DFT results

amorphous SiO$_{2}$ with 4.1 OH/nm², tricarbonyl(cycloheptatriene)molybdenum adsorbed on a full inhibitor layer of bis(dimethylamino)dimethylsilane (bound by SiMe2(NMe2)2 + H* → SiC4H12N* + C2H7N; 2.1 per nm²), 1.45 nm² surface unit cell
functional: optB88-vdW//r²SCAN+rVV10
remark: not checked against measurements; one patch of a glass that a learned potential made; the slab has a lower form
molecular ΔE$_{ads}$ (negative for binding): -1.09 eV